Simulation summary

CuSe (P63mc) | DFT-PBEsol | ⟨d_NN⟩ 2.333 Å | cell parameter a 3.727 Å | lattice constant c 6.540 Å | mean Cu-site bond distance (CN = 4) 2.343 Å
LaRu2Cd2B (No. 123), +4.5% biaxial strain in the (001) plane | DFT-PBEsol | strain component in the direction normal to (001) -3.748 %
HfTiW2Si4 (No. 6) | PET-OMat-S (machine-learned potential) (remark: without LO-TO splitting) | maximum zone-center phonon frequency (no LO-TO splitting) 427 cm-1
Au2Ga2SeTe3 (No. 42) | DFT-PBE | mass density 4.754 g/cm³ | ⟨d_NN⟩ 2.540 Å | cell parameter a 6.407 Å | cell length b 15.68 Å | lattice constant c 13.84 Å | mean Au-site bond distance (CN = 10) 3.827 Å
WMoN2 (Pmm2) | DFT (LDA) (remark: doubtful: the average over energy may be far from the value at the Fermi level itself, and can even change the other way) | DOS within ~0.2 eV of E_F 0.522 states/eV per atom
PbZrBr6, nanosheet, +3% biaxial strain in its plane | DFT-r2SCAN | ionization potential 7.44 eV
IrPtSi2 (No. 31) | DFT-r2SCAN | DOS within ~0.2 eV of E_F 0.120 states/eV per atom
MgGeN2 (No. 156), +0.5% biaxial strain in the (0001) plane | DFT-PBE | strain component in the direction normal to (0001) -0.224 %
NaLaTi2O6 (No. 121), +2.4% biaxial strain in the (001) plane | DFT-HSE06 | theoretical electronic band gap 3.40 eV
Hg3SeTe2 (No. 164), at 1 GPa | PW91 (remark: doubtful) | DOS within ~0.2 eV of E_F 0.511 states/eV per atom
HfZrCu2Si4 (P4mm), -2% biaxial strain in the (001) plane | DFT-PBEsol | DOS within ~0.2 eV of E_F 0.368 states/eV per atom
Zn3SSeTe (No. 44) | DFT-PBE | CBM effective mass 0.10 m_0
CoRu (Pm-3m), on the lattice of CoFe | DFT-PBEsol | DOS within ~0.2 eV of E_F 1.573 states/eV per atom | mean carrier speed at the Fermi energy 3.273 10⁵ m/s | degree of spin polarisation around E_F -53.44 % | maximum spin magnetic moment on a single atom 1.125 μB
Bi5FeTi3O15 (No. 8) | DFT-r2SCAN | magnetic moment per atom 0.21 Bohr magnetons per atom
ZnGeO2 (No. 129) | MACE-MPA-0 (machine-learned potential) (remark: doubtful: it includes the strain energy of another functional's geometry) | ΔH_f -1.16 eV/atom
Si2GeO6 (No. 21) | HSE06@PBE | theoretical E_g^dir 6.621 eV